| Crystal | System | Theory | Remark | Thermodynamic threshold (T = 0 K) [eV] |
|---|---|---|---|---|
| the gas-phase dissociative ionization e⁻ + GaMe(PH3) → GaMe + PH3⁺ + 2 e⁻ | - | CCSD(T)//ωB97X-D3(BJ) | not checked against measurements | 9.91 |
| gas-phase ion-pair formation e⁻ + SnEtCl → SnEt⁺ + Cl⁻ + e⁻ | - | r2SCAN-D4//ωB97X-D3(BJ) | not checked against measurements | 7.24 |
| dissociative (e,2e) ionization of gas-phase MnBr(CO)2 to CO⁺ and neutral MnBr(CO) | - | r2SCAN-D4//ωB97X-D3(BJ) | not checked against measurements | 14.71 |
| the gas-phase dissociative electron attachment e⁻ + ZrH3 → ZrH2⁻ + H | - | PBE0-D3(BJ)//ωB97X-D3(BJ) | not checked against measurements | 2.33 |
| cleavage of the SnH2–vinyl bond upon electron attachment to the isolated molecule to give the SnH2⁻ anion and C2H3 | - | ωB97M-V//ωB97X-D3(BJ) | not checked against measurements | 0.93 |
| dissociative ionization of gaseous HfFCl into HfF + Cl⁺ + 2 e⁻ by electron impact | - | CCSD(T)//ωB97X-D3(BJ) | not checked against measurements; spin-contaminated | 17.87 |
| the gas-phase ion-pair formation e⁻ + AlCl(NHtBu) → Al(NHtBu)⁺ + Cl⁻ + e⁻ | - | PBE0-D3(BJ)//ωB97X-D3(BJ) | not checked against measurements | 7.58 |
| gas-phase dissociative ionization e⁻ + SiCl(NMe2) → SiCl⁺ + NMe2 + 2 e⁻ | - | PBE0-D3(BJ)//ωB97X-D3(BJ) | not checked against measurements | 11.34 |
| the gas-phase dissociative ionization e⁻ + IrO2(OH) → IrO(OH) + O⁺ + 2 e⁻ | - | ωB97M-V//ωB97X-D3(BJ) | not checked against measurements | 18.07 |
| gas-phase dissociative ionization e⁻ + GeMeBr2 → GeBr2⁺ + CH3 + 2 e⁻ | - | CCSD(T)//ωB97X-D3(BJ) | not checked against measurements | 10.96 |
| the gas-phase dissociative electron attachment e⁻ + c-C4F6 → C4F5⁻ (SMILES F[C]1C(F)=C(F)C1(F)F) + F | parent molecule: hexafluorocyclobutene | r2SCAN-D4//ωB97X-D3(BJ) | not checked against measurements | 2.72 |
| dissociative ionization of gaseous Co(CO)2(NO) to Co(CO)(NO)⁺ + CO + 2e⁻ by electron impact | - | B2GP-PLYP-D3(BJ)//ωB97X-D3(BJ) | not checked against measurements | 8.61 |
| dissociative ionization of gaseous ClO3F into ClO3 + F⁺ + 2 e⁻ by electron impact | - | r2SCAN-D4//ωB97X-D3(BJ) | not checked against measurements | 20.23 |
| dissociative ionization of gaseous IrCl(NH2) into Ir(NH2) + Cl⁺ + 2 e⁻ by electron impact | - | CCSD(T)//ωB97X-D3(BJ) | not checked against measurements; a ground state's spin is unsure; spin-contaminated | 16.80 |
| electron-induced dipolar dissociation of gaseous BBrI into Br⁻ and BI⁺ | - | r2SCAN-D4//ωB97X-D3(BJ) | not checked against measurements | 8.94 |
| gas-phase ion-pair formation e⁻ + TaCl2(OEt) → TaCl2⁻ + OEt⁺ (rearranged) + e⁻ | - | r2SCAN-D4//ωB97X-D3(BJ) | not checked against measurements; a ground state's spin is unsure | 10.17 |
| gas-phase ion-pair formation e⁻ + GaCl2(dmp) → GaCl(dmp)⁺ + Cl⁻ + e⁻ | dmp: 3-dimethylaminopropyl | PBE0-D3(BJ)//ωB97X-D3(BJ) | not checked against measurements | 6.64 |
| the gas-phase dissociative ionization e⁻ + TaCl3(NMe2) → TaCl3 + NMe2⁺ + 2 e⁻ | - | ωB97M-V//ωB97X-D3(BJ) | not checked against measurements; a ground state's spin is unsure; spin-contaminated; the ion is taken intact, though it has a lower isomer | 12.52 |
| the gas-phase dissociative electron attachment e⁻ + MoCl(OMe) → Mo(OMe) + Cl⁻ | - | ωB97M-V//ωB97X-D3(BJ) | not checked against measurements | 0.75 |
| gas-phase EI fragmentation SiF3(NiPr2) + e⁻ → [NiPr2]⁺ (rearrangement ion) + SiF3 + 2e⁻ | - | B2GP-PLYP-D3(BJ)//ωB97X-D3(BJ) | not checked against measurements | 9.55 |
| gas-phase dissociative electron attachment e⁻ + tBuBr → tBu⁻ + Br | parent molecule: tert-butyl bromide | ωB97M-V//ωB97X-D3(BJ) | not checked against measurements | 3.03 |
| dissociative ionization of gaseous RuOCl3 into RuCl3 + O⁺ + 2 e⁻ by electron impact | - | ωB97M-V//ωB97X-D3(BJ) | not checked against measurements | 17.68 |
| gas-phase dissociative electron attachment e⁻ + RuCpEt(CO)2 → RuCp(CO)2 + C2H5⁻ | - | B2GP-PLYP-D3(BJ)//ωB97X-D3(BJ) | not checked against measurements | 2.69 |
| gas-phase dissociative ionization e⁻ + dmamp → CH2NMe2 + Me2CO⁺ + 2 e⁻ | parent molecule: 1-dimethylamino-2-methyl-2-propoxyl radical | ωB97M-V//ωB97X-D3(BJ) | not checked against measurements | 9.25 |
| dissociative (e,2e) ionization of gas-phase Ru(CO)(NH3) to CO⁺ and neutral Ru(NH3) | - | CCSD(T)//ωB97X-D3(BJ) | not checked against measurements; a ground state's spin is unsure | 16.79 |
| gas-phase dissociative ionization e⁻ + InCl3(NMe3) → InCl2(NMe3) + Cl⁺ + 2 e⁻ | - | PBE0-D3(BJ)//ωB97X-D3(BJ) | not checked against measurements | 16.98 |
| gas-phase dissociative ionization e⁻ + AlH2(iPr) → AlH(iPr) + H⁺ + 2 e⁻ | - | B2GP-PLYP-D3(BJ)//ωB97X-D3(BJ) | not checked against measurements | 17.05 |
| the gas-phase dissociative ionization e⁻ + GaMe(OMe) → Ga(OMe)⁺ + CH3 + 2 e⁻ | - | CCSD(T)//ωB97X-D3(BJ) | not checked against measurements | 9.99 |
| the gas-phase dissociative electron attachment e⁻ + GaOBr → GaO + Br⁻ | - | B2GP-PLYP-D3(BJ)//ωB97X-D3(BJ) | not checked against measurements | 0.15 |
| electron-induced dipolar dissociation of gaseous Ni(OH)2 into Ni(OH)⁺ and OH⁻ | - | B2GP-PLYP-D3(BJ)//ωB97X-D3(BJ) | not checked against measurements | 10.75 |
| dissociative attachment process e + RuOBr3 → Br + RuOBr2⁻ in the gas phase | - | r2SCAN-D4//ωB97X-D3(BJ) | not checked against measurements | -0.51 |
| dissociative electron attachment to gas-phase CuCl(PH3) yielding Cl⁻ and Cu(PH3) | - | r2SCAN-D4//ωB97X-D3(BJ) | not checked against measurements | 1.47 |